Calculations on perovskite BaTiO3 with 2 Ca for Ba in 8 formula units (one quasi-random cell, stress-free) with r2SCAN+rVV10 (remark: not checked against measurements; the perovskite cell's tilts and polarity may come from its cation order) yield an excess energy over a mechanical mixture of 0.75 perovskite BaTiO3 and 0.25 perovskite CaTiO3 of 107.6 meV per formula unit.